Formula & Space group & Case & Method & Remark & Result \\
\hline
gas-phase reaction CrO2(NEt2)2 → CrO2(NEt2) + NEt2 & - & - & PBE0-D3(BJ) & not checked against measurements & bond-breaking enthalpy at 298 K 216.4 kJ mol⁻¹; reaction entropy at 298 K and 1 bar 214 J/(mol K) \\
monoclinic Al$_8$Mo$_3$ & #12 & Mo antisite on the Al site (MoAl), Al site, Wyckoff position 4i, nearest neighbor Mo at 2.55 Å, β = 101° & RPBE + defect scattering theory & not checked against measurements; only the initial slope, as a whole at.% may add far less; may not be converged with the cell's size & orientationally averaged specific residual resistivity (dilute limit) 5330 μΩ cm per at.% \\
orthorhombic Ni$_2$Si & #62 & neutral Si monovacancy (VSi), referenced to elemental Si & RPBE on rescaled r2SCAN geometries & not checked against measurements & energy of formation 1.83 eV \\
near-interfacial V_O in an amorphous Al$_2$O$_3$/InGaZnO$_4$ bilayer, both layers amorphous & - & within non-crystalline Al$_2$O$_3$, 2.0 Å from interface no. 2 & TASK & one site in one model; one charge is only metastable; a lower structure may be missing; the same calculation in HSE06 missed its lab check & +2/+1 trap level above the valence band edge of amorphous InGaZnO$_4$ 4.20 eV; +2/0 trap level above the valence band edge of amorphous InGaZnO$_4$ 3.24 eV \\
Si-C bond breaking by acid hydrolysis (H$_3$O⁺, aqueous) in the SiF$_3$-CH$_3$ cluster model of a low-dielectric-constant organosilicate & - & 1 further explicit water, etchant at 1 mol/L, associative path & ωB97M-V/C-PCM//B3LYP-D4 & this method missed its lab check; with so few waters the separated reactants lie too high, so the etchant seems too reactive & free energy of the pre-reaction complex with respect to the isolated reactants at 25 °C 38.6 kJ mol⁻¹; relative Gibbs energy of the intermediate adduct (25 °C, separated reactants taken as zero) 84.4 kJ mol⁻¹; Gibbs energy of the second transition state relative to the separated reactants (Si-O forms, Si-C breaks and H transfer, 25 °C) 205.8 kJ/mol \\
bare TiN(100) & - & reaction [C5H7O2]* + Mo(MeCp)(CO)2(NO) → [C5H7O2]Mo(MeCp)(CO)(NO)* + CO (Mo(MeCp)(CO)2(NO) = dicarbonyl(methylcyclopentadienyl)(nitrosyl)molybdenum) at a full inhibitor layer of acetylacetone (enol) (bound by Hacac → C5H7O2* + ½ H2; 3.4 per nm²), less one molecule per cell,, 1.78 nm² cell, gas at 10 Pa & transition-state theory on rev-vdW-DF2//r2SCAN+rVV10 & not checked against measurements; an unconfirmed saddle; other bonds change too; with estimated vibrations & log10(r$_{net}$ / s⁻¹) per site at 150 °C, competing reactions neglected -24.1; log10(r$_{net}$ / s⁻¹) per site at 250 °C, competing reactions neglected -20.1; log10(r$_{net}$ / s⁻¹) per site at 350 °C, competing reactions neglected -17.4 \\
amorphous Hf2Si2O5N2 & - & reaction Si-N + HF → Si-F + H-N of one molecule with one Si-N bond, at one 1.69 Å bond picked for a low transition state, with the attacked Si bonded to 3 O and 1 N, and the leaving N to 1 Si and 3 Hf at angles of 95°, 97° and 138° to the bond & PBE0-D3(BJ) on r2SCAN+rVV10 geometries & a learned potential made the glass; the molecule falls apart with no barrier; the attacked bond doesn't fully break & calculated Γ-point band gap of the product supercell 5.00 eV \\
OH-terminated disordered RuO$_2$ layer on Ru(0001) at 3.8 OH/nm², modelling native ruthenium oxide & - & reaction O-[C3H9Si]* + Ru(EtCp)2 → O-Ru(EtCp)* + [C3H9Si]EtCp (Ru(EtCp)2 = bis(ethylcyclopentadienyl)ruthenium) at a full inhibitor layer of (dimethylamino)trimethylsilane (bound by SiMe3(NMe2) + H* → SiC3H9* + C2H7N; 2.5 per nm²), 10 Pa gas pressure, 1.57 nm² cell & transition-state theory on rev-vdW-DF2//r2SCAN+rVV10 & not checked against measurements; from a constrained structure, not a true saddle; its electronic state is in doubt; one patch of a glass that a learned potential made; with estimated vibrations & log10 of the forward rate constant from the adsorbed state (s⁻¹) at 250 °C -29.9 \\